First-principles data

## trigonal Al6N3PAs2 (P31m)
r2SCAN meta-GGA results
remark: without LO-TO splitting
highest Γ-point phonon frequency: 661 cm^-1

## HfTiVN3 (P3m1), -0.8% biaxial strain in the (0001) plane
PET-OMat-S (machine-learned potential) results
remark: without LO-TO splitting
highest Γ-point phonon frequency: 562 cm^-1